First-principles data

Compound  Space group  System  Functional  Remark  Result
tetragonal Be1 P2 Sn1  P-4m2  -  r²SCAN+rVV10  -  shear modulus 53 GPa; Young's modulus 131 GPa
hexagonal B5 Ir4  P6_3/mmc  face: (0 0 1)  r²SCAN, with faces that a learned potential relaxed and DFT didn't  -  formation energy of a 5 nm particle, from slabs that a learned potential relaxed and DFT didn't 0.029 eV per atom
HfMoC2  R3m  -  r²SCAN  -  bulk modulus 294 GPa
hexagonal Ge1 Ni1 Pd1  P-62m  -  r²SCAN  -  net magnetic moment 0.00 μB/atom
(100) orthorhombic Al4 Ge3 O24 Sb4 Si1 surface  Pmm2  -  band alignment in G0W0 (on r²SCAN's bands)  -  ionisation energy by G0W0 9.85 eV; electron affinity by G0W0 at the most stable face 4.97 eV
triclinic Ag5 Cu1 O8 V2  P1  -  HSE  -  theoretical band gap with spin-orbit coupling 1.71 eV
hexagonal Ag2 Ni1 Sn3  P6_3/mmc  -  r²SCAN+rVV10  -  formation energy -0.02 eV/atom
AcNbO4  P2/c  -  r²SCAN  -  formation energy -3.41 eV/atom
(20-21) trigonal Li1 Sb1 Te2 surface  P-3m1  -  r²SCAN+rVV10  perhaps lowered by a distortion  surface energy 0.39 J/m2
cubic Mg2 O12 Rb2 S3  P2_13  -  r²SCAN  -  net magnetic moment 0.00 μB/atom
(021) monoclinic Hf20 N40 Zn19 surface  Cm  -  r²SCAN  -  surface energy 1.49 J/m2
(111) monoclinic Os1 Si2 surface  C2/m  -  r²SCAN  -  surface energy 1.89 J/m2
trigonal Al2 Ba2 Be2 O7  P312  -  HSE  -  theoretical least direct gap 5.77 eV
tetragonal Hf1 O4 Sn2  P4_2/mbc  -  r²SCAN  -  formation energy -2.35 eV/atom
Sr2CaF6  Immm  -  r²SCAN+rVV10  -  formation energy -4.27 eV/atom
monoclinic Cu1 O6 V2  P2_1/c  -  r²SCAN+U  -  density 4.15 g/cm³; energy above competing phases 8 meV/atom